crystal; case; method; remark; ETS(covered) − ETS(clean), both relative to the gas phase [eV]
reaction Rh(C2H4)2(acac)* → Rh(C2H4)(acac)* + C2H4* on Rh(111) precovered with 23.5 B per nm²; 1.57 nm² cell, acac: acetylacetonate; r2SCAN+rVV10//rev-vdW-DF2; "the same calculation in rev-vdW-DF2 missed its lab check on clean surfaces' barriers; the layer has a lower arrangement that the search missed; the surface itself rearranges; the search may have missed a lower arrangement of the layer; the slab's lower magnetic state isn't used; it binds differently on the clean surface; the clean surface's value is doubtful"; 0.83
reaction MoHCp(CO)3* + O* → MoHCp(CO)2* + CO2* on Mo(110) precovered with 11.4 O per nm²; in-plane cell area 1.75 nm²; r2SCAN+rVV10//rev-vdW-DF2; "the same calculation in rev-vdW-DF2 missed its lab check on clean surfaces' barriers; the layer has a lower arrangement that the search missed; the barrier may be far too high, as the path may not begin at the reactant's lowest pose; the layer rearranges into a higher form than its reference, and a lower one may exist; the clean surface's cell may differ in width; the clean surface's value is doubtful"; 4.55
N2O* dissociation to NO* + N* on CH2CHCH2/Ru(0001) with 2.9 CH2CHCH2 species/nm²; in-plane cell area 1.02 nm²; optB88-vdW//rev-vdW-DF2; "the same calculation in rev-vdW-DF2 missed its lab check on clean surfaces' barriers; the clean surface's value is doubtful"; -0.28
the reaction Ir(CH2CHCHCH2)(Cp)* → Ir(CH2CHCCH2)(Cp)* + H* on Ir(111) precovered with 5.6 NH per nm²; 1.61 nm² cell; RPBE//rev-vdW-DF2; "the layer has a lower arrangement that the search missed; counts from the reactant's rearranged layer; the top may be too high, as its layer is in a higher form than the reactant's; the search may have missed a lower arrangement of the layer; it binds differently on the clean surface"; 1.05